Computed values

Formula & Symmetry & Functional & Formation energy [eV/atom] \\
\hline
HfFe2Si2 & Pbcm & r²SCAN & -0.54 \\